At the DFT-PBE level, a (111) thin film of lutetium hydride LuH$_2$ (thickness: approx. 14 Å) shows an electron work function of 3.0 eV.
According to DFT-PBEsol, L10 PtFe (1 0 1) (slab thickness = 10.9 Å) has an electron work function of 5.2 eV.
At the DFT-r2SCAN level, the (1 0 0) facet of niobium tungsten molybdenum silicide NbWMoSi$_6$ in Fmm2, orthorhombic (slab thickness = 4.6 Å) shows an electron work function of 4.2 eV.
According to DFT-r2SCAN, B27 TiSi (1 0 0) (slab thickness = 9.8 Å) has an electron work function of 2.9 eV.
According to DFT-PBE, the (0 1 0) facet of calcium tungsten nitride Ca$_2$WN$_2$ in C2/m, monoclinic (slab thickness = 7.8 Å) has an electron work function of 3.1 eV.
According to DFT-PBE, the (0 1 0) facet of tantalum niobium carbide TaNbC$_2$ in C2/m, monoclinic (slab thickness = 7.9 Å) has an electron work function of 3.9 eV.
At the rSCAN level, a 2D form of Zn$_3$Si$_2$GeS$_9$ (remark: doubtful) shows an electron work function of 6.9 eV.
According to PBEsol+D3, trigonal Te (0001) in P3$_1$21, trigonal (slab thickness = 10.0 Å) has an electron work function of 4.3 eV. When Te (P3121) is measured, the work function is 4.73 eV (approximate, photoelectric threshold).
According to DFT-PBE, a 2D form of MoSeTe in P2$_1$/m, monoclinic (1-layer) has an electron work function of 4.7 eV.
At the DFT-PBEsol level, RuAsP (1 0 0) in Pmn2$_1$, orthorhombic (slab thickness = 4.4 Å) shows an electron work function of 4.6 eV.
According to DFT-PBEsol, an aluminum-on-zinc substitution in a sheet of zinc indium sulfide ZnIn$_2$S$_4$ (1/4 substitution) (remark: doubtful) has an electron work function of 5.5 eV.
According to DFT-PBEsol, the (010) surface of FeB-type HfSi in Pnma (3.8 Å film) has an electron work function of 4.1 eV.
At the DFT-PBEsol level, the (11$\bar{2}$0) facet of pilsenite (Bi$_4$Te$_3$) (slab thickness = 11.1 Å) shows an electron work function of 4.3 eV.
According to DFT-PBE, MoW$_2$GeSi$_5$ (0 1 0) in Fmm2, orthorhombic (slab thickness = 13.6 Å) has an electron work function of 4.3 eV.
At the DFT-PBEsol level, the (1 0 0) facet of platinum silicide Pt$_2$Si in I4/mmm, tetragonal (slab thickness = 7.9 Å) shows an electron work function of 5.3 eV. Experimentally, Pt2Si (I4/mmm) has a work function of 5.6 eV (approximate mid-value of reported values).
According to DFT (LDA), an arsenic-on-germanium substitution in a sheet of Al$_2$GeI$_2$ (1/7 substitution) has an electron work function of 4.7 eV.